DFT results

| crystal | space group | functional | remark | energy relative to the composition-weighted average of Cu2CrS4 and Co2CrS4 in their P-42m forms [meV per atom] |
|---|---|---|---|---|
| CoCuCrS4 | P222 | LDA+SOC | doubtful: it includes the strain energy of another functional's geometry | 33.61 |